Crystal  Symmetry  System  Functional  Remark  Result
Pt  Fm-3m  (001) surface, 7.9 Å film  revPBE  -  electronic density of states near the Fermi level (within about 0.2 eV) 1.824 states/eV per atom
GeSiCSn  P3m1  -  PBE+D3(BJ)  -  electronic density of states near the Fermi level (within about 0.2 eV) 0.053 states/eV per atom
MnBiInTe₄  R3m  -  PBE+D3(BJ)  -  electronic density of states near the Fermi level (within about 0.2 eV) 0.406 states/eV per atom; spin polarization near E_F 10.87 %; maximum local spin moment 4.037 μB
Ni₂In₃  P3̄m1  (0001) surface, 21.5 Å film  r2SCAN+SOC  -  electronic density of states near the Fermi level (within about 0.2 eV) 0.328 states/eV per atom
SrCu₂Ge₂  I4/mmm  (100) surface, 8.4 Å film  PBEsol  doubtful  electronic density of states near the Fermi level (within about 0.2 eV) 0.422 states/eV per atom
CdO  -  (110) film, about 9 Å thick, with Cu for the outermost Cd  WC  -  electronic density of states near the Fermi level (within about 0.2 eV) 0.537 states/eV per atom; maximum local spin moment 0.000 μB
fcc In  -  -  PBEsol  -  electronic density of states near the Fermi level (within about 0.2 eV) 0.425 states/eV per atom; mean Fermi speed 15.10 10⁵ m/s
HfCoNiSi₂  I4̄m2  (100) surface, 5.5 Å film  PBE+rVV10L  -  electronic density of states near the Fermi level (within about 0.2 eV) 0.974 states/eV per atom
ordered Sn₀.₅Ge₀.₅  R3̄m  (0001) surface, 14.3 Å film, hydrogen-capped  PBE  -  electronic density of states near the Fermi level (within about 0.2 eV) 0.031 states/eV per atom; E_surf with the bulk solid and H₂ molecules as reference states 0.412 J/m2
BeFeCoSi  F4̄3m  (110) surface, 5.6 Å film  PBE  doubtful  electronic density of states near the Fermi level (within about 0.2 eV) 0.954 states/eV per atom
Fe₃Co₂Ni  Cmmm  -  PBEsol  -  electronic density of states near the Fermi level (within about 0.2 eV) 0.924 states/eV per atom; spin polarization near E_F -70.71 %; maximum local spin moment 2.681 μB
hcp La  P63/mmc  (0001) surface, 11.9 Å film  rev-vdW-DF2  -  electronic density of states near the Fermi level (within about 0.2 eV) 1.798 states/eV per atom
SrHfZn₂  P4/mmm  -  PBE  -  electronic density of states near the Fermi level (within about 0.2 eV) 0.612 states/eV per atom; mean Fermi speed 3.782 10⁵ m/s
Zn₂Al₃  Immm  (010) surface, 7.1 Å film  PBE+D3  -  electronic density of states near the Fermi level (within about 0.2 eV) 0.468 states/eV per atom
MnP  -  (100) surface slab, about 8 Å thick, with Te for the outermost P  r2SCAN  -  electronic density of states near the Fermi level (within about 0.2 eV) 0.461 states/eV per atom; spin polarization near E_F -28.95 %; maximum local spin moment 3.080 μB
B20 NiSi  P2₁3  -  PW91  -  electronic density of states near the Fermi level (within about 0.2 eV) 0.350 states/eV per atom